{"formula": "a-InZnO (In:Zn = 2:1)", "case": "O atom (bonded to 2 In and 1 Zn at 2.04 to 2.12 Å), pristine structure from quench run 4", "xc": "DFT (r2SCAN)", "remark": "such values missed their lab check; a learned potential made the glass; the sign means little, as η is near 1", "quadrupole coupling C_Q of ¹⁷O [MHz]": 5.02, "field-gradient asymmetry η": 0.92}
{"formula": "single hafnium atom on the (110) face of rhodium", "xc": "DFT (PBEsol)", "remark": "the same calculation in r2SCAN+rVV10 missed its lab check on metal adatoms; the adatom is metastable, as it's lower once it enters or rearranges the surface", "adsorption energy from the free atom (negative if bound) [eV]": -8.849}
{"formula": "diamond-cubic Ge", "case": "Ga_Ge-F_i complex, at the measured lattice, charge 0, atom: F with 1 Ge at 1.86 Å and 1 Ga at 1.93 Å, part of the defect", "xc": "DFT (r2SCAN)", "Bader charge of F (ground state) [e]": -0.78}
{"formula": "MoSi2", "sg": "I4/mmm", "case": "Os on Si's site, rich limits set by the pure elements or spontaneous vacancies, ignoring other compounds", "xc": "optB86b-vdW on r2SCAN geometries", "remark": "not checked against measurements; may not be converged with the cell's size", "solution energy (Mo-rich, Os from bulk Os) [eV]": 3.16, "solution energy (Si-rich, Os from bulk Os) [eV]": 3.85}
{"formula": "wurtzite AlN", "case": "Mg_Al-Ti_Al complex, charge-state-specific ground-state geometry", "xc": "hybrid DFT (HSE06)", "remark": "its two charges lie on unlike sites or axes; not checked against measurements", "transition level above valence band (0/-1) [eV]": 4.09, "pressure coefficient of the transition level's height above the valence band (0/-1) [meV/GPa]": 15, "pressure coefficient of the transition level's depth below the conduction band (0/-1) [meV/GPa]": 28}
{"formula": "α-cristobalite SiO2(101) with 4.9 single silanols per nm²", "case": "reaction Zr-O-H* + GaMe3 → Zr-O-GaMe2* + CH4 (next cycle's ligand exchange; following O-H* + ZrCl4 → O-ZrCl3* + HCl and then O-ZrCl3* + H2O → O-ZrCl2(OH)* + HCl and then O-ZrCl2(OH)* + H2O → O-ZrCl(OH)2* + HCl and then O-ZrCl(OH)2* + H2O → O-Zr(OH)3* + HCl; the grafted Zr is bonded to one O and one OH of the surface), 1.63 nm² cell", "xc": "transition-state theory on r2SCAN+rVV10", "remark": "this method missed its lab check on barriers", "log10 of the rate of crossing the barrier in s⁻¹ (from the gas at 1 Torr, per free site, 100 °C)": 2.1, "log10 of the rate of crossing the barrier in s⁻¹ (from the gas at 1 Torr, per free site, 200 °C)": 1.6, "log10 of the rate of crossing the barrier in s⁻¹ (from the gas at 1 Torr, per free site, 300 °C)": 1.2, "log10 of the rate of crossing the barrier in s⁻¹ (from the gas at 1 Torr, per free site, 400 °C)": 1.0, "log10 of the rate constant of crossing the barrier in s⁻¹ (from the adsorbed state, 100 °C)": 2.8, "log10 of the rate constant of crossing the barrier in s⁻¹ (from the adsorbed state, 200 °C)": 4.8}
{"formula": "a-InZnO (In:Zn = 1:3)", "case": "O atom (bonded to 1 In and 3 Zn; 3.94 Å from the defect) at interstitial H (charge -1; as a hydroxyl; nearest metals Zn at 2.5 Å, Zn at 2.6 Å, Zn at 2.7 Å, Zn at 2.7 Å and Zn at 2.8 Å)", "xc": "HSE06 on r2SCAN geometries", "remark": "such values missed their lab check; a learned potential made the glass; it may ionize in a larger cell; metals trap two of the electrons, and in HSE06 such forms are almost never as stable as charge +1; includes a lasting rearrangement of the glass", "quadrupole coupling C_Q of ¹⁷O [MHz]": -1.47}
{"formula": "substitutional Zr at the Ru site 2.1 Å below the Al/Ru-terminated RuAl(110) surface", "xc": "r2SCAN+rVV10 on rescaled rev-vdW-DF2 geometries", "remark": "the same calculation in rev-vdW-DF2 missed its lab check on pure metals; the slab may have a lower magnetic state", "substitution energy (Zr taken from solid Zr, Ru returned to solid Ru) [eV]": -0.56, "segregation energy (from the like site 4.2 Å deep, negative if this site is favored) [eV]": -0.89}
{"formula": "the gas-phase dissociative electron attachment e⁻ + Ti(MeCp)H3 → TiH3 + MeCp⁻", "xc": "ωB97M-V//ωB97X-D3(BJ)", "remark": "not checked against measurements; unsure, as CCSD(T) disagrees", "thermochemical threshold energy at 0 K [eV]": 2.18}
{"formula": "Mo2C", "sg": "Pbcn", "case": "cleavage on the (100) plane, ζ-Fe2N-type structure, axes a < c < b, a cut that shares one atomic plane's atoms between the two sides, with C outermost on both sides", "xc": "DFT (r2SCAN)", "remark": "not checked against measurements; this cut was chosen for its relaxed work, and a flat one may break fewer bonds", "rigid work of separation (both faces together, unrelaxed) [J/m²]": 7.12, "peak traction (in rigid separation) [GPa]": 49.5, "opening at the peak traction [Å]": 0.6, "rigid work of separation per broken bond [eV]": 2.34}
{"formula": "hydroxylated hexagonal La2O3(0001), with 10.0 OH per nm²", "case": "surface O atom (bonded to H and 2 La, and to Hf of the adsorbate; 0.1 Å below the adsorbate-free surface's top heavy atom) beside the adsorbed product of the step O-Hf(C5H5)(NMe2)2* + H2O → O-Hf(C5H5)(NMe2)(OH)* + HNMe2 (earlier: HfCp(NMe2)3 binds at O-H and loses NMe2 as HNMe2), coverage 0.83 per nm²", "xc": "r2SCAN ΔSCF on r2SCAN+rVV10 geometries", "remark": "its lab check passed, but had no case like this; one of several forms of this termination; the surface is metastable, as it has a lower form; the product may have lower forms; a little less sure, as it converged slowly", "core-level O 1s binding energy (from the vacuum level of the adsorbate-free surface, calibrated to one measured line) [eV]": 534.88}
{"formula": "amorphous In-Ga-Zn oxide (In:Ga:Zn = 1:4:1)", "case": "In atom (bonded to 5 O and 1 H; to 6 O without the defect; 2.02 Å from the defect) at an O vacancy holding one H (charge -1; as H on metal; the missing O was bonded to 1 In, 1 Ga and 1 Zn; nearest metals Ga at 1.7 Å, In at 2.0 Å, Zn at 2.2 Å, Ga at 3.2 Å and Ga at 3.7 Å)", "xc": "HSE06 on r2SCAN geometries", "remark": "such values missed their lab check, which had only other elements; a learned potential made the glass; metals trap two of the electrons, and in HSE06 such forms are almost never as stable as charge +1", "quadrupole coupling C_Q of ¹¹⁵In [MHz]": -196}